Calculated properties

We ran HSE06 + transition-state theory with r2SCAN prefactors on hydrogen interstitial (H_i) in a-In-Ga-Zn-O with In:Ga:Zn = 1:1:2 (structure 5, 162 atoms per cell) (remark: a learned potential made the glass; the activation energy is too high, to judge by measurements) and found that its Ea(D) of the defect (q = +1, 100–400 °C) is 1.29 eV and its log10 of the diffusion prefactor in cm²/s (charge +1, 100 to 400 °C) is -1.4.

We ran HISS + transition-state theory with r2SCAN prefactors on an O vacancy in amorphous In-Ga oxide (In:Ga = 1:5) (180-atom sample no. 5) (remark: a learned potential made the glass; not checked against measurements) and found that its Ea(D) of the defect (q = +2, 100–400 °C) is 1.68 eV and its log10 of the diffusion prefactor in cm²/s (charge +2, 100 to 400 °C) is -0.7.

When interstitial H in amorphous InGaZnO4 (cooled at 3 K/ps) (168-atom sample no. 1) is calculated with r2SCAN + transition-state theory (remark: a learned potential made the glass; the activation energy is too high, to judge by measurements; corrected for the glass's own relaxation), the Ea(D) of the defect (q = +1, 100–400 °C) is 1.30 eV and the log10 of the diffusion prefactor in cm²/s (charge +1, 100 to 400 °C) is -0.6.

When oxygen vacancy in amorphous indium–zinc oxide (In:Zn atomic ratio 1:5) (mean over samples) is calculated with DD-PBE0 + transition-state theory with r2SCAN prefactors (remark: a learned potential made the glass; not checked against measurements), the Ea(D) of the defect (q = +2, 100–400 °C) is 1.29 eV.